First-principles data

Crystal; Case; Method; Remark; ΔH_298 with respect to the isolated reactants [kJ mol⁻¹]
product complex of the gas-phase abstraction Co(tmeda)Cl2 + SiH3 → Co(tmeda)Cl + SiH3Cl; "triplet; tmeda: tetramethylethylenediamine"; PW6B95-D3(BJ)//ωB97X-D3(BJ); "not checked against measurements; spin-contaminated"; -117.7
the reactant complex of the gas-phase ligand exchange IrF6 + SiH3N(CH3)2 → Ir(N(CH3)2)F5 + SiH3F; quartet; ωB97M-V//ωB97X-D3(BJ); "not checked against measurements; strong spin-orbit coupling is left out"; -151.4
product complex of the gas-phase ligand exchange Nb((CH3)3CN)(N(CH3)2)3 + AlH3 → NbH((CH3)3CN)(N(CH3)2)2 + AlH2(N(CH3)2); S = 0; r²SCAN-D4//ωB97X-D3(BJ); not checked against measurements; -186.0
reactant complex of the gas-phase abstraction Ru(EtCp)(dmpd) + OH → Ru(cyclo[C(CH2CH2)CHCHCHCH])(dmpd) + H2O; "doublet; dmpd: 2,4-dimethylpentadienyl"; PBE0-D3(BJ)//ωB97X-D3(BJ); not checked against measurements; -126.1
intermediate complex in the ligand exchange MoI4 + BH3 → MoHI3 + BH2I in the gas phase; multiplicity = 3, bonds present: both old and new; r²SCAN-D4//ωB97X-D3(BJ) (ωB97X-V for some structures); not checked against measurements; -81.9
prereaction complex for the ligand exchange MoO2Br2(g) + AlCl3(g) → MoO2BrCl(g) + AlBrCl2(g); S = 0; ωB97M-V//ωB97X-D3(BJ); not checked against measurements; -88.3
reactant complex of the gas-phase reaction HfCp2Cl2 + Si(NH2)4 → Hf(NHSi(NH2)3)CpCl2 + CpH; "singlet; second reactant: a molecular model of an amino group; surface modeled: silicon nitride"; PBE0-D3(BJ)//ωB97X-D3(BJ); not checked against measurements; -29.1
the reactant complex of the gas-phase reaction CH3CH2OH + Si(OCH3)(OSiH3)3 → CH3OH + Si(OSiH3)3(OCH2CH3); "singlet; second reactant: a molecular model of a methoxy group; surface modeled: silica"; PW6B95-D3(BJ)//ωB97X-D3(BJ); not checked against measurements; -32.8
product complex for the gas-phase ligand-exchange reaction TaI5 + AlCl3 → TaClI4 + AlCl2I; S = 0; PBE0-D3(BJ)//ωB97X-D3(BJ); not checked against measurements; -100.7
the reactant complex of the gas-phase abstraction Ru(dmpd)2 + H → Ru(CH3C(CH2)CHC(CH2)CH2)(dmpd) + H2; "doublet; dmpd: 2,4-dimethylpentadienyl"; r²SCAN-D4//ωB97X-D3(BJ); not checked against measurements; -81.9
product complex of the gas-phase reaction MoH2Cp2 + Si(NH2)4 → MoH(NH2)Cp2 + SiH(NH2)3; "singlet; second reactant: a molecular model of an amino group; surface modeled: silicon nitride"; PBE0-D3(BJ)//ωB97X-D3(BJ); not checked against measurements; 108.7
product complex for the gas-phase ligand-exchange reaction NbBr5 + AlI3 → NbBr4I + AlBrI2; S = 0; PBE0-D3(BJ)//ωB97X-D3(BJ); not checked against measurements; -94.1
product complex of the gas-phase ligand exchange Rh(acac)3 + AlH3 → RhH(acac)2 + AlH2(acac); "singlet; acac: acetylacetonate"; PW6B95-D3(BJ)//ωB97X-D3(BJ); not checked against measurements; -242.6
intermediate of the gas-phase reaction Ru(C2H5)Cp(CO)2 + cyclo[CH2SiH2CH2SiH2] → Ru(CH2SiH2CH2SiH2CH2CH3)Cp(CO)2; "singlet, whose only reacting bonds are the old Ru-C and the new Ru-C; second reactant: a molecular model of a carbosilane ring of two Si; surface modeled: a low-k organosilicate"; PBE0-D3(BJ)//ωB97X-D3(BJ); not checked against measurements; 158.1
oxidative-addition intermediate in the homogeneous gas reaction between Ru(CH2CHCH2)2 and H2 that produces RuH2(CH2CHCH2)2; singlet state, old and new bonds both present; PBE0-D3(BJ)//ωB97X-D3(BJ); not checked against measurements; -68.6
reactant complex of the gas-phase ligand exchange Si(CH3)3(N(CH3)2) + AlH3 → SiH(CH3)3 + AlH2(N(CH3)2); S = 0; PBE0-D3(BJ)//ωB97X-D3(BJ); not checked against measurements; -126.1
the product complex of the gas-phase reaction Si(CH3)2(N(CH3)2)2 + B(OH)(OSiH3)2 → Si(CH3)2(N(CH3)2)(OB(OSiH3)2) + HN(CH3)2; "singlet; second reactant: a molecular model of boron's hydroxyl; surface modeled: silica"; PW6B95-D3(BJ)//ωB97X-D3(BJ); not checked against measurements; -116.4
an intermediate of the gas-phase oxidative addition Ru(Me-amd)2(CO) + H2 → RuH2(Me-amd)2(CO); "singlet, with both the old and the new bonds; Me-amd: N,N'-dimethylacetamidinate"; PW6B95-D3(BJ)//ωB97X-D3(BJ); not checked against measurements; -51.2
prereaction complex for the ligand exchange NbI5(g) + BH3(g) → NbHI4(g) + BH2I(g); S = 0; ωB97M-V//ωB97X-D3(BJ); not checked against measurements; -28.0
the reactant complex of the gas-phase oxidative addition RhCp + SiH2Cl2 → Rh(SiH2Cl)CpCl; triplet; r²SCAN-D4//ωB97X-D3(BJ); not checked against measurements; -172.9
the product complex of the gas-phase reaction HF + Si(OCH3)(OSiH3)3 → CH3OH + SiF(OSiH3)3; "singlet; second reactant: a molecular model of a methoxy group; surface modeled: silica"; ωB97M-V//ωB97X-D3(BJ); not checked against measurements; -66.0
prereaction complex for the ligand exchange Rh(CH2CHCH2)(CO)2(g) + Al(CH3)3(g) → Rh(CH3)(CO)2(g) + Al(CH2CHCH2)(CH3)2(g); S = 0; PBE0-D3(BJ)//ωB97X-D3(BJ); not checked against measurements; -55.3
pre-reaction complex of the gas-phase oxidative addition Ni(PF3)3 + SiH2Cl2 → Ni(SiH2Cl)Cl(PF3)3; S = 0; r²SCAN-D4//ωB97X-D3(BJ); not checked against measurements; -89.4
the reactant complex of the gas-phase reaction CH3CH2SH + Si(O)(OSiH3)3 → CH2CH2SH + Si(OH)(OSiH3)3; "doublet; second reactant: a molecular model of a non-bridging oxygen, which is an Si-O radical; surface modeled: silica"; ωB97M-V//ωB97X-D3(BJ); not checked against measurements; -67.4
reactant complex of the gas-phase reaction MoH2Cp2 + HOSiH2OSiH2OH → MoH(OSiH2OSiH2OH)Cp2 + H2; "singlet; second reactant: a molecular model of a pair of neighbouring silanols; surface modeled: silica"; PW6B95-D3(BJ)//ωB97X-D3(BJ); not checked against measurements; -59.1
product complex of the gas-phase silylation Ir(EtCp)(chd) + SiH4 → Ir(SiH3)(chd) + EtCpH; "singlet; EtCpH: 1-ethylcyclopentadiene, chd: 1,3-cyclohexadiene"; r²SCAN-D4//ωB97X-D3(BJ); not checked against measurements; -26.5
product complex of the gas-phase protolysis Al(N(CH3)2)3 + HI → Al(N(CH3)2)2I + HN(CH3)2; S = 0; ωB97M-V//ωB97X-D3(BJ); not checked against measurements; -195.5
initial complex formed between RhCl3 and N2H4 in the gas phase before protolytic cleavage to Rh(NH2NH)Cl2 and HCl; S = 0; ωB97M-V//ωB97X-D3(BJ); "not checked against measurements; a ground state's spin is unsure"; -190.7
encounter complex of Si2H6 and SiH2 preceding the gas-phase insertion that yields Si3H8; S = 0; PW6B95-D3(BJ)//ωB97X-D3(BJ); not checked against measurements; -68.0
product complex for the gas-phase ligand-exchange reaction TaBr5 + Al(CH3)3 → Ta(CH3)Br4 + Al(CH3)2Br; S = 0; PW6B95-D3(BJ)//ωB97X-D3(BJ); not checked against measurements; -116.0
intermediate complex in the ligand exchange TaBr5 + Al(CH3)2Cl → TaBr4Cl + Al(CH3)2Br in the gas phase; singlet state, old and new bonds both present; PBE0-D3(BJ)//ωB97X-D3(BJ); not checked against measurements; -95.8
prereaction complex for MoO2Br2(g) + SiH(NH2)3(g) → MoH(O)2Br(g) + SiBr(NH2)3(g); "singlet; second reactant: a molecular model of a hydride on nitride; surface modeled: silicon nitride"; ωB97M-V//ωB97X-D3(BJ); not checked against measurements; -66.2